First-principles data

Calculations on the tantalum molybdenum sulfide TaMo2S6 [P6_3/mcm] with r2SCAN yield an elastic shear modulus of 27 GPa and a modulus of elasticity in tension of 67 GPa.
Calculations on Cu2HgSiTe3S [Cm] with AMSET without the carriers' screening of phonons (r2SCAN's bands fitted to HSE06's, with spin-orbit coupling) yield a hole mobility at 300 K (AMSET) of 162 cm2/V·s, a maximum p-type power factor at 300 K from AMSET of 5.7 μW/(cm K²), an AMSET thermopower at 300 K for 10¹⁹ cm⁻³ hole doping of 184 uV/K, a p-type zT_max at 300 K for an assumed κ_lat of 0.15, an AMSET hole mobility along the second-best axis at 300 K of 104 cm2/V·s and a polar optical phonon scattering rate of holes in the pure crystal at 300 K of 33.4 per ps.